Simulation summary

Q: What does r²SCAN give for Y2LiCCl2 in P-3m1?
A: The formation energy is -1.57 eV per atom.

Task: estimate the evGW0 result for Sr2AlSbO6 in Fm-3m.
Answer: computed band gap 5.50 eV